First-principles data

Compound; Symmetry; System; measured; Functional; Result
CsPrMo2O8 (cesium praseodymium molybdenum oxide); Pccm; -; -; HSE; "D_calc 4.68 g/cc; energy relative to the most stable decomposition products -20 meV per atom"
BaMnO2 (barium manganese oxide); I-42d; -; -; r2SCAN+U; "D_calc 5.54 g/cc; energy relative to the most stable decomposition products 89 meV per atom"
intermetallic Zr2Fe; I4/mcm; no spin; -; r²SCAN; "D_calc 7.10 g/cc; cohesive energy (E_coh) 5.30 eV/atom; density of states at the Fermi level 0.791 per eV per atom"
ThCr2Si2-type TlCo2S2; -; -; -; r²SCAN; "D_calc 6.81 g/cc; cohesive energy (E_coh) 3.87 eV/atom; density of states at the Fermi level 0.39 per eV per atom"
Ca3Lu2Hf3O12 (calcium lutetium hafnium oxide); P1; -; -; r²SCAN; D_calc 7.78 g/cc
CoAu2CrO4; P-3m1; -; -; r2SCAN+U; "D_calc 10.29 g/cc; energy relative to the most stable decomposition products 10 meV per atom"
KIrO3 (potassium iridium oxide); Fd-3m; -; KIrO3 (KSbO3 type, Pn-3): density 6.5 g/cm³; GGA-PBE; "D_calc 6.59 g/cc; energy relative to the most stable decomposition products 52 meV per atom; cohesive energy (E_coh) 4.57 eV/atom; density of states at the Fermi level 0.61 per eV per atom"
EuZr(BO3)2; P-31c; -; -; r²SCAN; "D_calc 4.89 g/cc; energy relative to the most stable decomposition products 5 meV per atom; cohesive energy (E_coh) 6.86 eV/atom"